Simulation summary

| formula | symmetry | method | ⟨Z*⟩(Sn) [e] | greatest of the three principal refractive indices |
|---|---|---|---|---|
| CaCu2GeSnTe4 | P1 | derived from perturbation theory for the dielectric response (r2SCAN) | 6.23 | 4.79 |